DFT results

[V(OH)₃(H₂O)₃](aq), S = 1 state in an octahedral environment / B3LYP-D4/C-PCM with no outer waters / shortest V–OH bond length 1.895 Å / largest V–O(hydroxido) bond distance 1.935 Å / shortest V–OH2 bond length 2.143 Å / longest V–OH2 bond length 2.288 Å